Calculated properties

Q: What does rev-vdW-DF2 give for monoclinic HfI4 (C2/c, No. 15) (remark: has imaginary modes)?
A: The energy above this structure for a polymorph in space group P2/c is 0.001 eV/atom.

Task: estimate the DFT (PBEsol) result for Y,Ta-codoped polar orthorhombic HfO2 (Pca2₁) with 6.25% Y and 6.25% Ta on the cation sites (zero stress, single Hf28Y2Ta2O64 SQS cell, homogeneous polarization switching with polar and spacer layers interchanged) (remark: not checked against measurements).
Answer: reaction energy of polarization switching, E_final − E_initial, without dopant rearrangement -1.6 meV per formula unit and spontaneous polarization Ps (half the switched charge along c) 53.9 μC cm⁻²

Task: estimate the a mean-field microkinetic model on r2SCAN+rVV10//rev-vdW-DF2 (worse than guessing on published processes) result for thermal ALD of RuAl on Al-terminated RuAl(100) from RuCl4, then Al(N(CH3)2)3, then H2 (doses: 10 Pa for 2 s then 100 Pa for 10 s then 100 Pa for 10 s, with 5 s purges) (remark: this model missed its lab check; growth from the precursor alone may be false; the precursor may be bound too weakly, as this method favours another spin; growth, with solid C favoured; the co-reactant alone keeps depositing its own metal).
Answer: net per-cycle Al growth at 300 °C 3.6 atoms/nm² and net per-cycle Ru growth at 300 °C 4.3 atoms/nm²

Q: What does DFT (r2SCAN) give for interstitial H in amorphous In-Ga-Zn oxide (In:Ga:Zn = 1:3:2) (168-atom sample no. 8, Fermi level at the conduction band minimum, against ½H2) (remark: a learned potential made the glass; not checked against measurements; includes a lasting rearrangement of the glass)?
A: The formation energy E_f at the most favorable site for OH with two neighboring trapped electrons at charge -1 is -0.42 eV.

Task: estimate the DFT (r2SCAN) result for a Zn atom (bonded to 4 O; to 5 O without the defect; 2.59 Å from the defect) at an O vacancy holding one H (charge -1; as H on metal; the missing O was bonded to 2 In, 1 Ga and 1 Zn; nearest metals Ga at 1.7 Å, Zn at 2.6 Å, In at 2.6 Å, In at 3.0 Å and Zn at 3.4 Å) in amorphous InGaZnO4 of low density (4.75 g/cm³) (remark: not checked against measurements; a learned potential made the glass; it may ionize in a larger cell; metals trap two of the electrons, and in HSE06 such forms are almost never as stable as charge +1; includes a lasting rearrangement of the glass; without the cell's charged background, about 0.2 eV higher per unit of positive charge; with the core hole its sign may differ).
Answer: initial-state contribution to the Zn 1s binding energy shift from the average over Zn atoms in the defect-free film 0.47 eV and initial-state Zn 1s core-level shift (CLS) from the same atom's binding energy in the pristine structure 0.21 eV

Task: estimate the PBEsol ΔSCF on r2SCAN+rVV10 geometries result for an N atom (in C3H10NSi; bonded to H and Si, and to Si of the surface) of reacted SiMe3(NHSiMe3) (split into C3H9Si (on Si) and C3H10NSi (on Si)) on p(2×2) asymmetric-dimer reconstruction of clean Si(100) (adsorbate coverage of 0.85 per nm²) (remark: not checked against measurements; other products may be lower).
Answer: core-level N 1s binding-energy shift (relative to N bonded to H and 2 Si in gaseous SiMe3(NHSiMe3)) -0.71 eV

Task: estimate the r2SCAN+rVV10 result for a shorted capacitor of tetragonal (P4mm) PbTiO3 (001) between Pd(001) electrodes (16 cation planes thick, ending in TiO2 below and PbO above, fcc Pd strained to fit the film, abrupt single-domain model, polarized away from the top interface, at the interface that the polarization points away from) (remark: not checked against measurements).
Answer: number of contacts from film O to electrode Pd, normalized by interface area 6.6 per nm², smallest interatomic separation between film-side O and electrode-side Pd 2.07 angstrom, interatomic distance averaged over O(film)···Pd(electrode) contacts 2.07 angstrom, number of contacts from film Pb to electrode Pd, normalized by interface area 6.6 per nm², smallest interatomic separation between film-side Pb and electrode-side Pd 2.69 angstrom and interatomic distance averaged over Pb(film)···Pd(electrode) contacts 2.69 angstrom

Q: What does scalar-relativistic r2SCAN give for the Be–Sr pair (neutral atoms, isolated) (lowest-lying electronic state obtained)?
A: The energy of the next electron configuration found above the lowest at 3 Å separation is 0.24 eV.

Q: What does RPBE//rev-vdW-DF2 give for RhCl(PF3)2* → RhCl(PF3)* + PF3* on NH/Rh(111) (NH precoverage = 3.8 nm⁻²) (slab area 1.57 × 10⁻¹⁴ cm² per cell) (remark: it may split as it lands)?
A: The forward activation barrier from the adsorbed reactant is 0.33 eV.

Task: estimate the DFT (r2SCAN) result for wz-ZnO with Ga and compensating vacancies on 4.17% and 2.08% of the cation lattice sites, respectively (stress-free, Zn45Ga2O48 SQS supercell, one configuration) (remark: not checked against measurements).
Answer: squared thickness-mode coupling factor k_t² 7.5 %

Q: What does scalar-relativistic MP2 give for an isolated pair of neutral O and In atoms (lowest electronic state found, classical scattering by the repulsive part of the potential, by centre-of-mass energy) (remark: not checked against measurements)?
A: The cross section for momentum transfer at an energy of 100 eV is 2.98 Å², the cross section for momentum transfer at an energy of 300 eV is 1.75 Å², the cross section for momentum transfer at an energy of 1000 eV is 0.874 Å² and the cross section for momentum transfer at an energy of 3000 eV is 0.399 Å².

Q: What does r2SCAN+rVV10 give for Sc on W's site in free-standing monolayer 2H-WSe2 (remark: not checked against measurements)?
A: The E^f[D^0] with hcp Sc and bcc W as reservoirs is -0.70 eV.